First-principles data

At the DFT (r2SCAN) level, YSc2Sb in Cmcm shows a density of 4.87 g/cm³, an energy above competing phases of 15 meV/atom, a cohesive energy of 4.42 eV/atom and a states at Fermi level of 0.56 per eV per atom. At the DFT (r2SCAN) level, a Ni7PtSi8(110) slab in No. 2 (treated as non-magnetic) shows a surface energy of 1.9 J/m². At the DFT (r2SCAN) level, PbNiF6 in No. 148 shows a bulk modulus of 32 GPa. At the r2SCAN+rVV10 level, RbSn2Sb2 in No. 166 shows a density of 5.46 g/cm³, an energy above competing phases of 34 meV/atom, a cohesive energy of 2.93 eV/atom and a states at Fermi level of 0.44 per eV per atom.